triclinic YScMg3 (space group P-1)
functional: r2SCAN
magnetisation: 0.046 T
spin polarisation at Fermi level: 7 %

tetragonal Ni4Pd4Pt (space group I4/mmm)
functional: r2SCAN
magnetisation: 0.50 T
spin polarisation at Fermi level: -78 %